First-principles data

crystal	space group	system	functional	result
ordered Hg$_{0.25}$Zn$_{0.5}$Cd$_{0.25}$S	Pm, no. 6	-	vdW-DF3-opt1	formation enthalpy -0.6 eV atom⁻¹
ZrSi2	C2/c	V substituting for Zr, 1 in 10	PBEsol	average DOS within approximately ±0.4 eV of the Fermi level 0.332 states/eV per atom
CsCaSbBr$_{6}$(11$\bar{2}$0) slab	P312, no. 149	14.7 Å film	HSE06	surface formation energy 0.1 J/m^2
LiCrBr$_{4}$	P2/m, no. 10	two-dimensional structure, 1 layer	vdW-DF-C09	conduction-band effective mass 1.05 m_0
Zr$_{5}$C$_{4}$N	Immm, no. 71	-	r²SCAN+D3(BJ)-ATM	atomic volume 13 Å³/atom
GdPt$_{2}$In(10$\bar{1}$0) slab	P6$_{3}$/mmc, no. 194	7.9 Å film	HISS	E$_{vac}$ − E$_{F}$ 3.8 eV
Sc$_{3}$RhZn$_{8}$	Cm, no. 8	neutral vacant Sc site (next to 1 Rh, 3 Sc and 12 Zn), 36-atom cell	r2SCAN	mean radial shift ⟨Δr⟩ of the defect's first neighbours (negative if inward) -0.009 Å; maximum host-atom displacement 0.181 Å
KNaZnO$_{2}$(001) slab	C2/c, no. 15	8.9 Å film	r²SCAN+rVV10	surface formation energy 0.7 J/m^2